{"formula": "Al2InGaTe2SeS", "sg": "Cm", "xc": "HISS", "remark": "doubtful: it includes the strain energy of another functional's geometry", "energy of mixing from In3GaTe2SeS and Al3GaTe2SeS in the Cm structure [meV/atom]": -6.149}